First-principles data

$\mathrm{Li_{i}}$ in indium arsenide (InAs) (in the growth that favours it most, with chemical potentials relative to the elements of -0.92 eV for Li) was studied in r2SCAN+rVV10 with HSE06 band edges (remark: a lower state may be missing; not checked against measurements), where its charge-state +1 formation energy (E$_F$ at the VB maximum) equals -0.50 eV and its ΔH$_f$ (E$_F$ = E$_{VBM}$ + E$_g$/2) equals -0.29 eV.

Within r2SCAN with HSE06 band edges, $\mathrm{Cu_{Ti}}$ in tetragonal lead titanate (in the growth that favours it most, with chemical potentials relative to the elements of -0.47 eV for Cu and -8.05 eV for Ti) (remark: not checked against measurements) is found to have a charge-state -1 formation energy (E$_F$ at the VB maximum) of 2.59 eV, a charge-state -2 formation energy (E$_F$ at the VB maximum) of 3.28 eV, a charge-state -3 formation energy (E$_F$ at the VB maximum) of 5.36 eV and a ΔH$_f$ (E$_F$ = E$_{VBM}$ + E$_g$/2) of 0.22 eV.